compound; space group; case; theory; remark; result
GaN (gallium nitride); -; complex formed by an arsenic substitutional on nitrogen and a lithium substitutional on gallium, charge state 0; r2SCAN; "such values missed their lab check; HSE06 may give another structure"; "initial-state N 1s binding-energy shift from the perfect crystal (mean over 2 atoms 2.1 Å from the defect's centre, the lower in value of 2 sorts there) -0.33 eV; initial-state N 1s binding-energy shift from the perfect crystal (one atom 2.1 Å from the defect's centre, the higher in value of 2 sorts there) -0.20 eV; initial-state N 1s binding-energy shift from the perfect crystal (mean over 3 atoms 4.0 Å from the defect's centre) 0.06 eV; initial-state N 1s binding-energy shift from the perfect crystal (mean over 2 atoms 4.6 Å from the defect's centre) 0.27 eV"
wurtzite AlN; P63mc; Li on Al's site next to a vacancy of N, charge -1; r2SCAN; such values missed their lab check; "initial-state N 1s binding-energy shift from the perfect crystal (mean over 2 atoms 2.5 Å from the defect's centre, the lower in value of 2 sorts there) -1.55 eV; initial-state N 1s binding-energy shift from the perfect crystal (one atom 2.5 Å from the defect's centre, the higher in value of 2 sorts there) -1.43 eV; initial-state N 1s binding-energy shift from the perfect crystal (one atom 2.9 Å from the defect's centre) -0.31 eV; initial-state N 1s binding-energy shift from the perfect crystal (mean over 2 atoms 3.2 Å from the defect's centre) -0.24 eV"
h-BN; P63/mmc; Be on B's site next to O on N's site, at the measured lattice, charge 0; r2SCAN; such values missed their lab check; "initial-state N 1s binding-energy shift from the perfect crystal (mean over 2 atoms 2.0 Å from the defect's centre) -1.40 eV; initial-state N 1s binding-energy shift from the perfect crystal (mean over 2 atoms 2.6 Å from the defect's centre) 0.29 eV; initial-state N 1s binding-energy shift from the perfect crystal (mean over 2 atoms 3.1 Å from the defect's centre) 0.41 eV; initial-state N 1s binding-energy shift from the perfect crystal (one atom 3.7 Å from the defect's centre) -0.34 eV"